First-principles data

Compound, Case, Method, "Average O–Ga bond length (4 bonds of the defect O, 64-site supercell, single k-point) [Å]", net integrated spin magnetization [Bohr magnetons]
ZB gallium(III) arsenide, "interstitial O (O_i), -2 charge state, T_d symmetry", r2SCAN, 2.069, 0